We ran RPA@r²SCAN on KLiB2O4 [I-4] and found that its ΔHf is -2.28 eV atom⁻¹.

When the Ca-Ag-Au-In compound Ca2AgAu3In2 [P-4m2] is calculated with HSE06 hybrid DFT, the ΔHf is -0.52 eV atom⁻¹.